Calculated properties

When the (11-20) surface of CaIn2P2 (P63/mmc) (8.0 Å film) is calculated with DFT (PBEsol), the E_vac − E_CBM is 3.62 eV.
We ran DFT (LDA) on the (11-20) surface of CuPt-ordered Ga2AsSb (R3m) (8.5 Å film) and found that its E_vac − E_CBM is 4.07 eV.
When the (11-20) MnZnSe2 surface (P3m1) (4.0 Å thick film) is calculated with DFT (LDA), the E_vac − E_CBM is 4.29 eV.
We ran SCAN on the (1 1 1) vacancy-ordered double perovskite Rb2PdCl6 surface (Fm-3m) (22.7 Å thick film) and found that its E_vac − E_CBM is 5.47 eV.
We ran DFT (LDA) on the (11-20) CdMgSSe surface (R3m) (6.2 Å thick film) and found that its E_vac − E_CBM is 3.93 eV.
When the (11-20) InGaAsSb surface (R3m) (4.3 Å thick film) is calculated with DFT (PBEsol), the E_vac − E_CBM is 3.75 eV.
When a two-dimensional crystal of BN (Fmm2) (3-layer-thick film) is calculated with LAK, the E_vac − E_CBM is 1.44 eV. When BN (cubic, F-43m) is measured, the electron affinity is -0.3 eV.
When a sheet of 3R-WS2 (R3m) (1 layer) is calculated with r2SCAN+rVV10, the E_vac − E_CBM is 3.98 eV.